Computed values

r2SCAN+rVV10 run on hexagonal WS2 (P63/mmc), 2H polytype, in shear on (10-10) along [-12-10], other stresses relaxed (remark: past the first instability in r2SCAN+rVV10) finished: gap between the layers (at 14% shear strain) = 3.103 Å, gap between the layers (at 17.5% shear strain) = 3.094 Å, gap between the layers (at 21% shear strain) = 3.078 Å, gap between the layers (at 24.5% shear strain) = 3.059 Å, gap between the layers (at 28% shear strain) = 3.016 Å